Al5CuNi3Ir (space group P4mm, #99), (110) facet, t_film = 4.1 Å
functional: r2SCAN
calculated band gap: 0.00 eV

ordered Sc0.4In0.2Al0.4N (space group I4mm, #107), substitutional Zr on the Sc site (Zr_Sc) (site 2 of 2), 1 out of 10
functional: RS-DDH
remark: doubtful
cell spin magnetic moment: 0.000 μB
largest atomic spin magnetic moment: 0.000 μB